DFT results

- a-SiO2 terminated by OH at an areal density of 4.1 nm⁻², band of the Hf-N stretch of N bonded to two C and Hf (the highest in wavenumber of 3 such; one mode per cell) at the reacting site after the step O-H* + Hf(NEtMe)4 → O-Hf(NEtMe)3* + HNEtMe, lateral cell size 1.5 nm²: r²SCAN+rVV10 (remark: not checked against measurements; one small patch, and a learned potential made the glass; the product may have lower forms) infrared intensity (per cell, field normal to the surface) 3.4 km/mol
- Si(110) surface with all other sites capped by H, band of the rock of CH3 bonded to Ge (2 modes per cell) at the reacting site before the step CH3* + H* → CH4(g) (at two bonded surface atoms (Ge-CH3 and Ge-H)), lateral cell size 1.3 nm²: rev-vdW-DF2 (remark: not checked against measurements) infrared intensity (per cell, field normal to the surface) 0.0 km/mol
- β-Si3N4(0001) with 6.0 NH2 and 6.0 NH per nm², band of the Si-N stretch of NH2 bonded to Si (mixed with the motion of the slab's own bonds; 4 modes per cell) at the reacting site after the step Mo(CO)6 → Mo(CO)5* + CO, 1.5 nm² cell: r²SCAN+rVV10 (remark: not checked against measurements; the product may have lower forms) infrared intensity (per cell, field normal to the surface) 70 km/mol
- Mo(110) with no preadsorbed species, band of the antisymmetric deformation of CH3 bonded to three Mo (mixed with the umbrella of CH3 bonded to three Mo; the lower in wavenumber of 2 such; one mode per cell) at the reacting site before the step Me* → CH2* + H* (earlier: Me is adsorbed alone), lateral cell size 1.1 nm²: r²SCAN+rVV10 (remark: not checked against measurements) infrared intensity (per cell, field normal to the surface) 4.0 km/mol
- a-HfO2 terminated by OH at an areal density of 6.7 nm⁻², band of the antisymmetric Hf-O stretch of OH bonded to two Hf (one mode per cell) at the reacting site before the step O-H* + O-HfCl3* → (O)2HfCl2* + HCl (earlier: HfCl4 binds at O-H and loses Cl as HCl), lateral cell size 1.2 nm²: rev-vdW-DF2 (remark: not checked against measurements; one small patch, and a learned potential made the glass) infrared intensity (per cell, field normal to the surface) 31 km/mol
- hydroxyl-terminated α-Al2O3(0001) (15.3 μ-OH/nm²), band of the rock of CH3 bonded to N (mixed with the bend of OH bonded to two Al; the 2nd highest in wavenumber of 3 such; 2 modes per cell) at the reacting site before the step O-H* + O-SiMe2(NMe2)* → (O)2SiMe2* + HNMe2 (earlier: SiMe2(NMe2)2 binds at O-H and loses NMe2 as HNMe2), lateral cell size 1.4 nm²: DFT-PBEsol (remark: not checked against measurements) infrared intensity (per cell, field normal to the surface) 2.0 km/mol
- a-InGaZnO4 terminated by OH at an areal density of 6.9 nm⁻², band of the O-H stretch of OH bonded to Ga (the lower in wavenumber of 2 such; one mode per cell) at the reacting site after the step O-GaMe2* + H2O → O-GaMe(OH)* + CH4 (earlier: GaMe3 binds at O-H and loses Me as CH4), lateral cell size 1.2 nm²: r²SCAN+rVV10 (remark: not checked against measurements; one small patch, and a learned potential made the glass; the product may have lower forms) infrared intensity (per cell, field normal to the surface) 8.0 km/mol
- bare InP(110) surface, band of the antisymmetric Si-C stretch of CH3 bonded to Si (mixed with the rock of CH3 bonded to Si; one mode per cell) at the reacting site after the step SiMe3(NMe2) → SiMe3* + NMe2*, lateral cell size 1.5 nm²: rev-vdW-DF2 (remark: not checked against measurements; the product may have lower forms) infrared intensity (per cell, field normal to the surface) 0.5 km/mol
- bare rutile SnO2(110), band of the antisymmetric Sn-O stretch of O bonded to Mo and three Sn (the higher in wavenumber of 2 such; one mode per cell) at the reacting site after the step MoO2Cl2 → MoO2Cl* + Cl*, lateral cell size 1.3 nm²: rev-vdW-DF2 (remark: not checked against measurements; the product may have lower forms; less sure, as it couples to atoms that were held) infrared intensity (per cell, field normal to the surface) 0.4 km/mol
- otherwise H-covered Si0.75Ge0.25(001)-2×1, band of the Si-Si stretch of SiH3 bonded to Si (mixed with the motion of the slab's own bonds; 2 modes per cell) at the reacting site after the step Si2H6(g) → SiH3* + SiH3* (at the two atoms of one dimer (bare Si and bare Si)), 2.4 nm² cell: DFT-PBEsol (remark: not checked against measurements; the product may have lower forms; rough, from few k-points) infrared intensity (per cell, summed over both in-plane directions) 3.5 km/mol
- clean p(2×2)-reconstructed Ge(100) surface with asymmetric dimers, band of the C-H stretch of CH3 bonded to N (the 2nd highest in wavenumber of 3 such; 2 modes per cell) at the reacting site after the step Hf(NMe2)4 → Hf(NMe2)3* + NMe2*, lateral cell size 1.3 nm²: r²SCAN+rVV10 (remark: not checked against measurements; the product may have lower forms) infrared intensity (per cell, field normal to the surface) 4.6 km/mol
- bare MgO(100), band of the rock of CH3 bonded to Si (the highest in wavenumber of 3 such; 2 modes per cell) at the reacting site after the step SiMe3(NMe2) → SiMe3* + NMe2*, 1.4 nm² cell: r²SCAN+rVV10 (remark: not checked against measurements; the product may have lower forms) infrared intensity (per cell, field normal to the surface) 95 km/mol
- p(2×2)-O on Ru(0001) at a quarter monolayer in hcp hollows, band of the Ru-O stretch of O bonded to three Ru and Ti (the higher in wavenumber of 2 such; one mode per cell) at the reacting site after the step Ti(NMe2)4 → Ti(NMe2)3* + NMe2*, lateral cell size 1.0 nm²: r²SCAN+rVV10 (remark: not checked against measurements; the product may have lower forms) infrared intensity (per cell, field normal to the surface) 0.1 km/mol
- Rh(111) with no preadsorbed species, band of the Al-Cl stretch of Cl bonded to Al and Rh (one mode per cell) at the reacting site after the step AlCl3 → AlCl2* + Cl*, lateral cell size 1.0 nm²: DFT-PBEsol (remark: not checked against measurements; the product may have lower forms) infrared intensity (per cell, field normal to the surface) 5.3 km/mol
- clean Si0.5Ge0.5(001)-2×1, band of the antisymmetric deformation of SiH3 bonded to Si (2 modes per cell) at the reacting site after the step Si2H6(g) → Si2H5* + H* (at the two atoms of one dimer (bare Si and bare Si)), 2.5 nm² cell: DFT-PBEsol (remark: not checked against measurements; the product may have lower forms) infrared intensity (per cell, field normal to the surface) 51 km/mol
- Ir(111) with no preadsorbed species, band of the wag of NH2 bonded to two Ir (the higher in wavenumber of 2 such; one mode per cell) at the reacting site after the step N2H4 → NH2* + NH2* (N2H4 dissociates at its N-N bond), lateral cell size 1.0 nm²: rev-vdW-DF2 (remark: not checked against measurements; the product may have lower forms) infrared intensity (per cell, field normal to the surface) 0.0 km/mol